Simulation summary

compound, case, method, remark, W_sep (weakest cleavage plane) [J/m2]
bcc W(110)/F (7 atoms/nm²)/bcc W(110) interface, "bottom-up layer sequence, 0° between close-packed rows", DFT (PBEsol), the same calculation in r2SCAN missed its lab check; an idealized interface; the parted faces rebuild, 3.36